Computed values

We ran ωB97M-V//PBE0-D3(BJ) on the gas-phase reaction SiH2I2 + HF → SiH2FI + HI (remark: not checked against measurements; the barrier from the reactants' complex may be much higher) and found that its ΔH‡ (298 K), one step, relative to separated reactants is 97.3 kJ mol⁻¹, its G<sub>TS</sub> − ΣG(separated reactants) at 298 K and 1 bar, one step is 137 kJ mol⁻¹, its G<sub>TS</sub> − ΣG(separated reactants) at 500 K and 1 bar, one step is 165 kJ mol⁻¹ and its G<sub>TS</sub> − ΣG(separated reactants) at 700 K and 1 bar, one step is 192 kJ mol⁻¹.
When a Nb-on-Mg substitution in rock-salt magnesium oxide (1×10^20 uncharged defects per cm³, each with 3 unpaired electrons) is calculated with PBEsol (partly with r2SCAN force constants) + T-matrix and Boltzmann transport (remark: the same calculation in r2SCAN missed its lab check; leaves out scattering by the defect's spin or reorientation), the mean phonon-defect scattering rate τ⁻¹ at 2 THz from the mass perturbation V<sub>M</sub> alone is 1.1 ns⁻¹, the mean phonon-defect scattering rate τ⁻¹ at 3 THz from the mass perturbation V<sub>M</sub> alone is 11 ns⁻¹, the mean phonon-defect scattering rate τ⁻¹ at 4 THz from the mass perturbation V<sub>M</sub> alone is 120 ns⁻¹, the mean phonon-defect scattering rate τ⁻¹ at 6 THz from the mass perturbation V<sub>M</sub> alone is 92 ns⁻¹, the mean phonon-defect scattering rate τ⁻¹ at 8 THz from the mass perturbation V<sub>M</sub> alone is 28 ns⁻¹ and the mean phonon-defect scattering rate τ⁻¹ at 12 THz from the mass perturbation V<sub>M</sub> alone is 19 ns⁻¹.
When Fe adatom on a freestanding 2H-WSe<sub>2</sub> monolayer is calculated with rev-vdW-DF2 (remark: not checked against measurements), the binding energy of the free neutral atom to the sheet (positive if bound) is 1.55 eV.
We ran HSE06 on r2SCAN+rVV10 geometries on non-polar orthorhombic (Pbcn) HfO2 with Y on 6.25% of the cation sites, compensating vacancies on 1.56% of the O sites and uncompensated vacancies on 1.56% of the O sites (fully relaxed, single Hf<sub>30</sub>Y<sub>2</sub>O<sub>62</sub> SQS) (remark: not checked against measurements; an electronic state is unsure) and found that its calculated energy gap (counting any defect levels) is 2.06 eV.
When a C atom (in CH3; bonded to 3 H, and to 3 Mo of the surface) of the adsorbed product of the step Pt(MeCp)Me3 → Pt(MeCp)Me2* + Me* on pristine Mo(110) (adsorption density 0.89 nm⁻²) is calculated with PBEsol ΔSCF on r2SCAN+rVV10 geometries (remark: its lab check passed, but had no case like this; the product may have lower forms), the binding energy E<sub>b</sub> of the carbon 1s level with respect to the Fermi energy after calibration to one experimental line is 284.22 eV.
We ran scalar-relativistic r2SCAN on the isolated neutral B–Hg diatomic system (lowest-lying state found, unrestricted orbitals) and found that its ⟨S**2⟩ at r = 1.8 Å is 0.76, its ⟨S**2⟩ at r = 2 Å is 0.76 and its ⟨S**2⟩ at r = 2.2 Å is 0.76.
We ran r2SCAN molecular dynamics on the recoil ejection of O from the surface of initially bare TiN(100), then modified (added O: 1.4 per nm²) (kick along the outward normal to the O atom, which has 1 O-Ti bond to the surface and is outermost, 0.71 nm² cell at 0 K) (remark: not checked against measurements; from the kinematics of one elastic head-on hit from behind, so not a sputtering threshold) and found that its minimum He projectile energy E<sub>min</sub> for the threshold recoil is 12.7 eV, its minimum Ne projectile energy E<sub>min</sub> for the threshold recoil is 8.24 eV, its minimum Ar projectile energy E<sub>min</sub> for the threshold recoil is 9.95 eV, its minimum Kr projectile energy E<sub>min</sub> for the threshold recoil is 15.1 eV, its minimum Xe projectile energy E<sub>min</sub> for the threshold recoil is 21.0 eV and its minimum electron kinetic energy needed to reach the recoil threshold is 56.2 keV.
We ran DFT-r2SCAN on an O atom (bonded to 1 In and 2 Zn; to 1 In and 3 Zn without the defect; 3.75 Å from the defect) at an O vacancy holding one H (charge +1; as H on metal; the missing O was bonded to 1 Ga and 2 Zn; nearest metals Zn at 1.9 Å, Zn at 2.1 Å, Ga at 2.1 Å, Zn at 2.8 Å and In at 3.3 Å) in InGaZnO<sub>4</sub> with an amorphous structure (remark: not checked against measurements; a learned potential made the glass; includes a lasting rearrangement of the glass; without the cell's charged background, about 0.2 eV higher per unit of positive charge; with the core hole its sign may differ) and found that its initial-state chemical shift of the O 1s binding energy from its mean in the defect-free film is -0.47 eV and its O 1s BE shift (initial state only, same atom, defective minus pristine) is -0.67 eV.
We ran RPBE//rev-vdW-DF2 on H2 adsorbed on Al-terminated θ-CuAl2(001) precovered with 8.2 CH3 per nm² (1.46 nm² cell) (remark: the same calculation in rev-vdW-DF2 missed its lab check on clean surfaces) and found that its surface binding energy of the adsorbate, E<sub>b</sub> (negative if bound) is 0.02 eV and its change in adsorption energy relative to the clean surface (positive = weaker binding) is 0.01 eV.
When the gas-phase dissociation TaCl5(NMe3)⁺ (in loosely held pieces) → TaCl5⁺ + NMe3 is calculated with ωB97M-V//ωB97X-D3(BJ) (remark: not checked against measurements), the dissociation energy (T = 0 K) is 2.97 eV.
We ran RPBE//r2SCAN+rVV10 on the etch step (*O)2SiF2 + H(g) → (*O)SiF2• + *OH (H• breaking the Si-O back bond, from the O side; once the site has reacted with 1 HF) on amorphous SiO<sub>2</sub> with a surface OH concentration of 4.1 × 10¹⁴ cm⁻² (reactant geometry around one Si of the site: r(Si-F) = 1.57, 1.58 Å, r(Si-O) = 1.60, 1.61 Å, the 1.61 Å bond dissociates, in-plane cell area 1.45 nm²) (remark: r2SCAN+rVV10 missed its lab check on barriers; a lower path may exist; one patch of a glass that a learned potential made; one site of one small amorphous model; semilocal DFT tends to lower or remove radicals' barriers; the surface is metastable, as it has a lower form) and found that its E<sub>act</sub> (adsorbed reactants → TS) is 1.39 eV, its transition state energy E<sub>TS</sub> referenced to the free reactants is 1.45 eV, its reverse barrier height is 1.15 eV and its overall activation barrier ΔE‡ (largest uphill difference between any state and a subsequent one) is 1.45 eV.
When MAX-phase V<sub>2</sub>GaC is calculated with TASK (remark: not checked against measurements), the ballistic conductance per unit area across the (0001) plane is 0.447 ×10¹⁵ S/m², the ballistic conductance per unit area across the (10-10) plane is 0.700 ×10¹⁵ S/m², the ballistic conductance per unit area across the (11-20) plane is 0.697 ×10¹⁵ S/m², the ballistic conductance per unit area across the (10-11) plane is 0.698 ×10¹⁵ S/m² and the mean ballistic G/A, averaged over all planes is 0.638 ×10¹⁵ S/m².